Formula; Space group; Theory; Result
Ag₂Ba₂Ca; P4/mbm; r2SCAN; "colour parameter L* 79; CIELAB a* 6; CIELAB yellow-blue coordinate b* 11; colour coordinate C* (CIELAB) 13"
Ga₂Os; Fddd; r2SCAN; "ratio of bulk modulus to shear modulus 1.87; compressional wave velocity 5.17 km/s; transverse elastic wave velocity v_t 2.89 km/s; mean sound speed 3.22 km/s; Debye temperature T_D 396 K; minimal lattice thermal conductivity (k_min) 1.0 W m-1 K-1"
Au₂Ni₂Y₅; Cmce; r2SCAN; "unscreened Drude plasma energy 2.10 eV; minimum unscreened plasma energy over polarizations 1.70 eV; first (lowest) plasmon energy 12.23 eV; localised surface plasmon Q factor (−ε_1/ε_2) for 633 nm light 0.11; opaque-surface solar absorptance α_sol 42 %; T_vis of a 10 nm film 28 %"
Ni₂Sb; P4/nmm; r2SCAN; resistivity × MFP, worst axis 11.1 ×10⁻¹⁶ Ω m²
F₃Y; P6₃/m; r2SCAN; "pressure coefficient of the band gap dE_g/dP 43.8 meV/GPa; calculated hydrostatic deformation potential of the gap (dE_g/dlnV) -3.23 eV; calculated direct band gap deformation potential ∂E_g,dir/∂ln V -2.62 eV; inverse volume compressibility 73.7 GPa"
O₄PdSb₂; P4/ncc; r2SCAN; "hyperbolic window width 0.00 eV; ⟨ε_2^inter⟩ (800–2500 nm) 0.77"
PdRh₂Ru; R-3m; r2SCAN; "reflectance trough wavelength 400 nm; reflectance at the local minimum of the reflection spectrum 74 %"
Br₈CsH₂V; P-1; r2SCAN+rVV10; calculated direct gap E_g^dir 0.68 eV
AsBa₃P; Cmmm; r2SCAN+rVV10; "occupation n_3p per P atom 5.0; centre of gravity of the occupied P 3p states with respect to the top of the valence band -1.30 eV"
Ho2OsGe2; C2/m; r2SCAN; "volume-normalised absorption cross-section of a small spherical particle in water over 400–700 nm 12 μm²/μm³; volume-normalised absorption cross-section of a small spherical particle in water over 700–1350 nm 5.0 μm²/μm³"
CuFeIrO6; C2/c; r2SCAN+U; "energy above hull (E_hull) 131 meV atom⁻¹; theoretical density 7.17 g/cc; ΔE_f with SOC -0.893 eV atom⁻¹"
As₄Fe₂Hf₂Pd₂Ti; Pm; r2SCAN; "5d-projected local density of states at the Fermi level per eV per hafnium atom 0.24; 3d-projected local density of states at the Fermi level per eV per titanium atom 0.43; 3d-projected local density of states at the Fermi level per eV per iron atom 0.24; 4d-projected local density of states at the Fermi level per eV per palladium atom 0.080; 4s-projected local density of states at the Fermi level per eV per arsenic atom 0.004; 4p-projected local density of states at the Fermi level per eV per arsenic atom 0.058"